Simulation summary

* bare RuO2(110), etch step *Ru + *OH + HBr(g) → *Ru-Br + H2O(g) (HBr turning OH into H2O; once the site has reacted with 1 HBr), 1.18 nm² cell: r2SCAN+rVV10 (remark: r2SCAN+rVV10's magnetism here may be an artefact) length of the Ru–Br bond formed in the reaction, in the product geometry 2.43 Å
* amorphous HfO2 on amorphous InGa3Zn2O8, O atom (bonded to 1 N at 1.26 Å and 1 Zn at 1.96 Å with an angle of 110°; bonded to the added N; 0.5 Å into the amorphous InGa3Zn2O8 from the interface) at an O vacancy with added N (charge +4; spin moment 1 μB; 0.3 Å into the amorphous HfO2 from the interface) in a stack: HSE06 ΔSCF (remark: atoms' shifts narrowly missed their lab check; one small model of the interface; the mean of any spin-split line; includes a wider rearrangement of the stack; atoms move off their sites) O 1s core-electron binding energy shift (ΔCEBE), zeroed at the interior average of the amorphous InGa3Zn2O8 film without the defect 1.74 eV
* oxidative attack of aqueous H2O2 on the Si–C bond of the Si(OH)2F-CH3 cluster used to model a low-κ organosilicate, stepwise oxidative pathway, 1 M etchant, 3 added explicit waters: PBE0-D3(BJ)/SMD//B3LYP-D4 (remark: this method missed its lab check; the change with temperature is unreliable) log10 of the Eyring rate constant per bond (s⁻¹) at 80 °C and 1 M etchant -9.7
* CuAl2 (space group I4/mcm), randomly placed W atoms on Al sites, 2.9 per 100 lattice sites, or 4% of the Al sites: DFT-PBEsol r.m.s. atomic displacement √⟨u²⟩ relative to the lattice sites 0.11 Å, largest principal strain against the equal-volume perfect lattice in any cell, good to 2 points 0.9 %
* Ni(CH2CHCH2)(CH2CHCH)(ads) → Ni(CH2CHCH2)(ads) + CH2CHCH(ads) on NiAl(100) with Al termination: r2SCAN+rVV10//rev-vdW-DF2 (remark: the same calculation in rev-vdW-DF2 missed its lab check) ETS − EIS, with the adsorbed reactant as initial state 0.86 eV
* regular-density glassy SiO2 (structure created by bond switching), one Cl2 molecule, at one cell's bottleneck, in a ring of 8 Si and 8 O atoms, centred 2.41 Å from the nearest atom of the undisturbed glass, closest contact Cl to O 2.65 Å, at the transition state: r2SCAN+rVV10 (remark: the glass is a bond-switching model) net charge of the molecule from Bader analysis 0.01 e, molecular bond length 1.971 Å, maximum atomic displacement of the glass 0.36 Å, ΔE_strain of the amorphous host 0.72 eV
* vacant O site near the amorphous SiO2/monolayer MoS2 interface, within a-SiO2, 3.2 Å beyond interface 2, first shell of 2 Si: HSE06+D3(BJ) (remark: one site in one model; this method missed its lab check) isotropic HFCC (29Si) of the atom with the largest spin population, charge state +1 -339.1 MHz
* amorphous Al2O3 layer between (110)-oriented tungsten electrodes with an additional 6.2 oxygen atoms per square nanometre, O atom (bonded to 2 Al at 1.84 to 1.88 Å and 2 W at 2.14 to 2.23 Å; 2.8 Å from the defect's centre; 1.7 Å into the amorphous Al2O3 from the electrode's outer plane) at H on O's site (1.5 Å into the amorphous Al2O3 from the electrode's outer plane) in a stack: LAK ΔSCF on r2SCAN geometries (remark: atoms' shifts narrowly missed their lab check; one small model of the interface; the stack has a lower, rebuilt form; includes a wider rearrangement of the stack; atoms move off their sites) O 1s core-level shift relative to the same atom in the defect-free structure 0.75 eV
* amorphous In-Ga-Zn oxide (In:Ga:Zn = 3:2:1), In atom (bonded to 6 O; 3.16 Å from the defect) at an O vacancy holding two H (charge 0; as two H on metals; the missing O was bonded to 2 In and 2 Ga; nearest metals Ga at 1.6 Å, Ga at 1.9 Å, In at 2.9 Å, In at 3.4 Å and In at 3.5 Å): LAK on r2SCAN geometries (remark: such values missed their lab check, which had only other elements; a learned potential made the glass; includes a lasting rearrangement of the glass) indium-115 quadrupolar coupling C_Q -134 MHz
* H interstitial in 3:1:2 (In:W:Zn) amorphous In-W-Zn oxide, per-site values, averaged: HSE06 (relaxed in HSE06) (remark: a learned potential made the glass; not checked against measurements) minimum one-hop energy barrier, proton to another O atom, q = +1 0.74 eV, lowest activation energy for one-step transfer of H from metal to oxygen forming OH, charge -1 0.98 eV
* the gas-phase protolysis RuO(NH2)F3 + NH3 → RuO(NH2)2F2 + HF: transition-state theory with Eckart tunneling on r2SCAN-D4//ωB97X-D3(BJ) (remark: the same calculation in ωB97M-V missed its lab check on rates; overstated, as the saddle lies below the reactants) log10 of the high-pressure-limit rate constant (cm³ molecule⁻¹ s⁻¹) at 100 °C -10.6, log10 of the high-pressure-limit rate constant (cm³ molecule⁻¹ s⁻¹) at 200 °C -11.3, log10 of the high-pressure-limit rate constant (cm³ molecule⁻¹ s⁻¹) at 300 °C -11.7, log10 of the high-pressure-limit rate constant (cm³ molecule⁻¹ s⁻¹) at 400 °C -12.0
* α-PdCl2(110), reaction Pd* + 2 Cl* + 2 H2(g) → Pd vacancy + PdH2(g) + 2 HCl(g) at a top Pd atom (originally bonded to 4 Cl), surface unit cell of 1.55 nm²: RPBE//r2SCAN+rVV10 (remark: r2SCAN+rVV10 missed its lab check on which materials etch) net reaction energy per atom removed 2.56 eV
* interstitial O in amorphous InGaZnO4 of low density (4.75 g/cm³), mean over sites: HISS (remark: a learned potential made the glass; not checked against measurements; a lower hop is often missed) lowest single-hop barrier (charge -2, the spare oxide ion moves on) 0.77 eV
* W(110) with one threefold-site O atom per two top-layer W atoms (2×1 periodicity), surface W atom (bonded to O and 10 W, and to Cl of the adsorbate; 1.2 Å below the adsorbate-free surface's top heavy atom; one of 2 alike) beside reacted SiMe3Cl (split into C3H9Si (on O) and Cl (on W)), surface coverage 0.88 nm⁻²: r2SCAN on r2SCAN+rVV10 geometries (remark: other products may be lower) ground-state partial charge on W from Bader analysis 0.46 e, Bader charge of W with the core hole (hole charge included) -0.09 e, range of initial-state W 4f7/2 core-level shifts among like atoms (max − min) 0.08 eV
* aqueous reaction NH2OH + H16Si10 (SMILES [SiH2]1[SiH]2[SiH2][SiH]3[SiH2][SiH]1[SiH2][SiH]([SiH2]2)[SiH2]3) → H17NOSi10 (SMILES NO[Si]12[SiH2][SiH]3[SiH2][SiH]([SiH2][SiH]([SiH2]3)[SiH2]1)[SiH2]2) + H2, un-ionized molecules at 1 M in pure water, without explicit solvation: PBE0-D3(BJ)/SMD//B3LYP-D4 (remark: checked against only a few measurements) reaction Gibbs energy ΔrG at 25 °C -22.1 kJ mol⁻¹
* an extra Bi atom in amorphous Ta50N32O18, relaxed from the largest voids, mean over sites: DFT-r2SCAN (remark: a learned potential made the glass) Bi Bader charge in the transition state for the lowest-barrier migration hop -0.27 e, Bader volume of Bi at the saddle point of the lowest-barrier hop 28.4 Å³, Bi magmom at the transition state of the easiest hop 0 μ_B, nearest-neighbor distance of Bi at the saddle point of the lowest-barrier hop 2.59 Å